Computed values

We ran MACE-MPA-0 (machine-learned potential) on CuGaZr (P-6m2) and found that its lowest Γ-point phonon frequency excluding acoustic modes (imaginary reported as negative) is 65.13 cm^-1.
We ran EV93 on a Hf substitutional on Zr in AuInZr (P63mc) (1/12 substitution) and found that its electronic density of states near the Fermi level (within about 0.4 eV) is 0.354 states/eV per atom.
We ran LDA on Br2Cl2F2SnTl2 (C2/m) and found that its calculated electronic band gap is 2.2 eV.
When Mg2STe (R3m) is calculated with HSE, the formation energy per atom is -1.2 eV/atom.
When CrPd4(110) (I4/m) (8.6 Å thick layer) is calculated with MVS (remark: not the ground state), the E_vac − E_F is 4.7 eV.
We ran GGA-PBEsol on Co9MnV2 (P4/mmm) and found that its single-crystal elastic constant C13 is 192.8 GPa, its single-crystal elastic constant C33 is 420.8 GPa, its single-crystal elastic constant C44 is 218.2 GPa, its maximum site-projected spin moment is 1.913 μ_B and its Poisson's ratio (Voigt–Reuss–Hill average) is 0.240.
When the (001) surface of Mg2Rh (Cmcm) (13.4 Å film) is calculated with HISS, the E_vac − E_F is 3.5 eV.
When Cd2IP3(010) (C2/c) (13.9 Å thick layer) is calculated with HSE, the CBM depth below vacuum is 4.0 eV.